DFT results

O-vacancy defect near the interface between Al2SiO5 and GaN(0001), GaN(000-1) N-face/amorphous Al2SiO5, interface 2, 1.5 Å into the Al2SiO5, site with 2 Al + 1 Si nearest neighbours / TASK (remark: one site in one model; shallow levels aren't counted; the defect moves or rebonds away from this site; its rebonding leaves an atom further out short of a bond; a lower structure may be missing) / stable charge state at the VBM of GaN 2 e / stable charge state for the Fermi level at the GaN conduction band minimum 0.00 e